Simulation summary

compound; symmetry; case; theory; remark; ¹¹⁵In nuclear quadrupole coupling constant [MHz]; N↑ − N↓ in the atom's Voronoi cell [electrons]
bixbyite In2O3; Ia-3, no. 206; Al_In–Mo_In complex, charge +1, spin 1, on the In site with 6 O at a mean 2.18 Å and the In site with 6 O at a mean 2.19 Å, about C1 symmetry, nucleus: In with 6 O at 2.13 to 2.26 Å, 3.39 Å from the atom with the most spin; DD-PBE0 on HSE06 geometries; -; 134; 0.009
InGaZnO4; P2/m, no. 10; W_In–V_Zn complex, Ga and Zn ordered in rows, charge 0, spin 1/2, on the In site with 6 O at a mean 2.19 Å, about C1 symmetry, nucleus: In with 6 O at 2.15 to 2.22 Å, 3.32 Å from the atom with the most spin; r2SCAN on HSE06 geometries; sensitive to the k-mesh; 157; 0.009
monoclinic HfO2; -; In_Hf–N_O complex, charge -1, spin 1/2, on the O site with 3 Hf at a mean 2.08 Å, about C1 symmetry, nucleus: In with 1 N at 2.11 Å and 5 O at 2.11 to 2.26 Å, part of the defect, 2.11 Å from the atom with the most spin; r2SCAN on HSE06 geometries; this charge is never the stable one; -177; -0.002